Calculated properties

compound; system; functional; remark; ΔE_ZPE (gas minus crystal) [kJ mol⁻¹]
SbBr3(s); orthorhombic molecular crystal, Pnma (No. 62), Z = 4; rev-vdW-DF2; this method missed its lab check on differences between like compounds; -1.2
solid Mo(C5H5)(allyl)(CO)2; hypothetical molecular crystal built by substitution in the Cr analogue's structure, P21/c, 8 f.u. in the primitive cell, crystallographic disorder replaced by an ordered arrangement; rev-vdW-DF2; this method missed its lab check on differences between like compounds; -3.4